* Nb4CoBe (space group I422): r2SCAN (remark: the magnetic order is undecided) net magnetic moment 0.00 μB per atom